First-principles data

- SnCuO₂, isolated sheet: PET-MAD-S 1.6 (machine-learned potential) (remark: without LO-TO splitting) highest-frequency Γ mode without LO–TO splitting 575 cm-1
- orthorhombic ordered Sn₀.₅Si₁.₅GeC (Amm2, orthorhombic), at 3 GPa: DFT (PBEsol) unit cell dimension a 3.768 angstrom, unit cell dimension b 6.311 angstrom, c 10.67 angstrom, ρ_calc 4.874 g/cc, nearest-neighbor distance averaged over all atoms 2.052 angstrom, shortest Si–X distance (X in the first shell) 1.873 angstrom
- orthorhombic ordered BaZr₀.₅Ti₀.₅O₃ (Pmm2, orthorhombic), uniaxial strain ε = -0.8% along [100]: PET-OMat-S (machine-learned potential) strain-induced change in total energy 0.702 meV per atom, σ_uniaxial (tensile > 0) -1.914 GPa
- monoclinic Ti₂ZrMoS₈ (C2/m, monoclinic): GFN1-xTB (tight binding) volume 19.9 Å3/atom
- trigonal SnSi₂Ge₃ (P3m1, trigonal), at 3 GPa: DFT (PBE) volume 23.5 Å3/atom
- CdAlS2Cl (P2/m): r²SCAN+D3(BJ) me* 0.29 m_e
- Ti2NbVO8 (Immm): SCAN maximum site-projected spin moment 1.669 Bohr magnetons
- tetragonal Mn₄PtNi₅ (P4/mmm, tetragonal): PET-OMat-S (machine-learned potential) min. optical phonon freq. at Γ (imag. as negative) 68.75 cm-1